Calculated properties

* trigonal PbGe5C2 (#156), under 16 GPa: PBEsol average volume per atom 15 A^3/atom